DFT results

We ran r²SCAN+rVV10 on the reaction Hf(OtBu)4 → Hf(OtBu)3* + OtBu* (Hf(OtBu)4 = tetrakis(tert-butoxo)hafnium) on unpassivated a-HfO₂ slab without adsorbates (A = 1.19 nm² per cell) (remark: crowded by its periodic images; one patch of a glass that a learned potential made) and found that its Hf-O distance at the transition state (a bond that the reaction forms, shorter of two) is 1.96 Å, its Hf-O distance at the transition state (a bond that the reaction forms, longer of two) is 2.03 Å, its Hf–O separation at the saddle point for the bond that breaks is 2.87 angstrom and its TS imaginary frequency (lower bound) is 49 cm⁻¹.